Compound  Space group  Functional  Shear elastic modulus [GPa]  Young modulus [GPa]
TbMnSi  P4/nmm, #129  DFT (r2SCAN)  64  153
NeP2  P-3m1, #164  r2SCAN+D4  15  36
yttrium nickel borocarbide (YNi2B2C)  I4/mmm, #139  DFT (PBEsol)  80  211
Sc5SbSe4  Immm, #71  DFT (PBEsol)  43  111